Calculated properties

[DFT-r2SCAN] Au (gold) in Fm-3m, Mo substituting for Au at an intrinsic stacking fault (ISF) on (111): magnetic moment of Mo (on the site nearest the fault plane) = 2.53 μB, magnetic moment of Mo (far from the fault) = 2.42 μB